Computed values

[PBE] Zr5AgSb3 [P6_3/mcm]: lattice constant a = 8.727 Å, lattice constant c = 5.898 Å